First-principles data

Compound & Space group & Method & Formation energy [eV per atom] \\
\hline
Na2La2SbCl5 & I4/mmm & r2SCAN+D3(BJ) & -2.02 \\
Ca3Al3Sn2NbO14 & P321 & r2SCAN & -2.83 \\